Computed values

## Y2CuSn in Amm2, 119Sn Mössbauer spectrum
r²SCAN results
isomeric shift of Sn referred to CaSnO<sub>3</sub> or SnO<sub>2</sub>: 1.73 mm/s
nuclear quadrupole splitting of Sn: 0.42 mm/s
electric field gradient V<sub>zz</sub> at Sn: -5.00 ×10²¹ V/m²
(V<sub>xx</sub> − V<sub>yy</sub>)/V<sub>zz</sub> at the Sn site: 0.37

## Li2CoSnO4 in C2, 119Sn Mössbauer spectrum
r²SCAN results
isomeric shift of Sn referred to CaSnO<sub>3</sub> or SnO<sub>2</sub>: 0.23 mm/s
nuclear quadrupole splitting of Sn: 1.06 mm/s
electric field gradient V<sub>zz</sub> at Sn: -12.8 ×10²¹ V/m²
(V<sub>xx</sub> − V<sub>yy</sub>)/V<sub>zz</sub> at the Sn site: 0.00